{"compound": "isolated neutral O–I atom pair", "system": "lowest electronic state found, head-on collision, by centre-of-mass energy", "method": "scalar-relativistic CCSD(T)", "remark": "not checked against measurements", "distance of closest approach (at 1 eV) [Å]": 1.509, "distance of closest approach (at 3 eV) [Å]": 1.447, "distance of closest approach (at 10 eV) [Å]": 1.322, "distance of closest approach (at 30 eV) [Å]": 1.156, "distance of closest approach (at 100 eV) [Å]": 0.933, "distance of closest approach (at 300 eV) [Å]": 0.695}
{"compound": "bare α-Al2O3(0001)", "system": "O atom (bonded to 2 H, and to Al of the surface) of intact adsorbed H2O, coverage 0.73 per nm²", "method": "HSE06 ΔSCF on r²SCAN+rVV10 geometries", "core-level O 1s binding energy (from the vacuum level of the adsorbate-free surface, calibrated to one measured line) [eV]": 541.05, "core-level O 1s binding-energy shift (relative to the substrate's own line) [eV]": 5.82}
{"compound": "amorphous TiO₂ surface with an OH density of 4.1 nm⁻²", "system": "reaction O-H* + MoCl5 → O-MoCl4* + HCl at a full inhibitor layer of ethanol (bound by EtOH + OH* → C2H5O* + H2O; 4.1 per nm²), less one molecule per cell,, 1.46 nm² cell", "method": "rev-vdW-DF2//r²SCAN+rVV10", "remark": "not checked against measurements; from a constrained structure, not a true saddle; one patch of a glass that a learned potential made; the products lie above the transition state", "transition-state energy (relative to the separated reactants) [eV]": -0.27, "shift of the transition-state energy by the inhibitor (inhibited less uninhibited surface, each at its best site) [eV]": 0.44}
{"compound": "wurtzite AlN", "system": "nitrogen-on-aluminum antisite (N_Al), net spin 1 μB at charge -3 and 0 μB at charge -4, in a metastable form at charge -3", "method": "DD-r²SCAN", "remark": "an unsure charge correction; such values missed their lab check", "relaxation energy (charge -3, from the geometry of charge -4) [eV]": 1.68, "relaxation energy (charge -4, from the geometry of charge -3) [eV]": 1.26}
{"compound": "gaseous disilane (Si2H6)", "system": "Si atom (bonded to 3 H and Si; one of 2 alike), isolated molecule", "method": "PBEsol ΔSCF on r²SCAN+rVV10 geometries", "core-level Si 2p3/2 binding energy (from the vacuum level, calibrated to one measured line) [eV]": 106.62, "core-level Si 2p3/2 binding-energy shift (relative to Si bonded to 4 H in gaseous SiH4) [eV]": -0.48}
{"compound": "Pb₂ZrTiO₆", "space_group": "R3m, No. 160", "system": "interstitial tungsten (Wᵢ)", "method": "HSE06", "remark": "a lower state may be missing; spin-orbit coupling matters here, and is left out; less sure for a partly filled d or f shell; an unsure finite-size correction; the host's gap is unsure; this method missed its lab check", "transition level above valence band (+6/+4) [eV]": 2.25, "transition level below conduction band (+6/+4) [eV]": 1.68}
{"compound": "Fe", "space_group": "Im3̄m, No. 229", "system": "(110) cleavage through a layer of substitutional Sn on Fe sites, 4.55 Sn per nm² or 1 per 4 primitive cells of the plane, neutral cell, cut between atomic planes 1.97 Å apart", "method": "PBEsol", "traction (at a rigid opening of 0.25 Å) [GPa]": 26.4, "traction (at a rigid opening of 0.45 Å) [GPa]": 32.9, "traction (at a rigid opening of 0.53 Å) [GPa]": 33.3, "traction (at a rigid opening of 0.65 Å) [GPa]": 32.5, "traction (at a rigid opening of 0.9 Å) [GPa]": 27.6, "traction (at a rigid opening of 1.4 Å) [GPa]": 16.2}
{"compound": "gaseous Pd(acac)", "system": "name: (acetylacetonato)palladium", "method": "ωB97M-V without VV10//ωB97X-D3(BJ)", "dipole moment [D]": 0.04}
{"compound": "BBB(ads) → B2(ads) + B(ads) on Al-terminated Al₃Ti(110)", "method": "optB88-vdW//rev-vdW-DF2", "remark": "the same calculation in rev-vdW-DF2 missed its lab check; the surface itself rearranges; the saddle has no imaginary mode on a rigid slab", "activation barrier from the adsorbed reactant [eV]": 1.27}
{"compound": "AlH₂I(a) → AlH₂(a) + I(a) on IrAl(110)-Al/Ir", "method": "harmonic transition-state theory on optB88-vdW//rev-vdW-DF2", "remark": "the same calculation in rev-vdW-DF2 missed its lab check on barriers; the barrier may be far too high, as the path may not begin at the reactant's lowest pose; the saddle is mainly another motion than the bond's breaking", "log10 of the reaction probability per collision from the gas (300 °C)": 0.0}
{"compound": "Si in place of one Mo atom 4.6 Å below the Mo/Si-terminated tetragonal MoSi2(110) surface", "method": "BEEF-vdW on rescaled rev-vdW-DF2 geometries", "remark": "the same calculation in rev-vdW-DF2 missed its lab check on pure metals", "substitution energy (Si taken from solid Si, Mo returned to solid Mo) [eV]": 4.61}
{"compound": "CH₃ adsorbed on the Rh(111) surface precovered with 9.9 × 10^14 CO/cm²", "system": "1.01 nm² cell", "method": "RPBE//rev-vdW-DF2", "remark": "the same calculation in rev-vdW-DF2 missed its lab check on clean surfaces", "adsorption energy (negative if bound) [eV]": -0.64, "change in adsorption energy from the clean surface (positive if weaker) [eV]": 0.78}
{"compound": "gas-phase reaction Ga(nPr)3 → GaH(nPr)2 + propene", "method": "transition-state theory on CCSD(T)//PBE0-D3(BJ)", "remark": "not checked against measurements", "log10 of the high-pressure rate constant in s⁻¹ (200 °C)": -1.7, "log10 of the high-pressure rate constant in s⁻¹ (300 °C)": 1.0, "log10 of the high-pressure rate constant in s⁻¹ (400 °C)": 2.9}
{"compound": "the reaction Ni(Me-amd)2(g) → Ni(s) + HMe-amd(g) + CH3NC(CH3)NCH2(g)", "system": "HMe-amd: N,N'-dimethylacetamidine, Me-amd: N,N'-dimethylacetamidinate", "method": "RPBE//rev-vdW-DF2", "remark": "this method missed its lab check, putting depositions too far uphill", "electronic reaction energy [eV]": 0.01, "reaction free energy with each gas at 1 bar (200 °C) [eV]": -0.81, "reaction free energy with each gas at 1 bar (300 °C) [eV]": -0.97, "reaction free energy with each gas at 1 bar (400 °C) [eV]": -1.12}
{"compound": "regular Si-O bond near the interface of orthorhombic Hf0.5Zr0.5O2(100) on amorphous SiO2", "system": "0.6 Å into the amorphous SiO2 from interface 1, total charge 0, reaction: among the atoms of Si-O + HF, a step that breaks Hf-O, Hf-O, Si-O, Si-F and O-H and forms Hf-O, Hf-O, Si-F, Si-O and O-H", "method": "r2SCAN", "remark": "one path at one site in one model; a more direct path may be much lower; may include a change elsewhere in the stack; more than one step, with one saddle converged; only H's modes are counted, with one too many at the saddle; not checked against measurements", "zero-point correction to the forward barrier (with hydrogen) [eV]": -0.008, "zero-point correction to the forward barrier (with deuterium) [eV]": -0.005, "zero-point correction to the reverse barrier (with hydrogen) [eV]": 0.005, "zero-point correction to the reverse barrier (with deuterium) [eV]": 0.003, "zero-point correction to the reaction energy (with hydrogen) [eV]": -0.012, "zero-point correction to the reaction energy (with deuterium) [eV]": -0.009}
{"compound": "isolated neutral Li–Nb atom pair", "system": "lowest electronic state found, positive if the Nb end is positive", "method": "scalar-relativistic r²SCAN", "dipole moment (0.35 Å apart) [D]": 0.44, "dipole moment (0.4 Å apart) [D]": 0.51, "dipole moment (0.45 Å apart) [D]": 0.63, "dipole moment (0.5 Å apart) [D]": 0.76, "dipole moment (0.6 Å apart) [D]": 2.09, "dipole moment (0.7 Å apart) [D]": 2.53}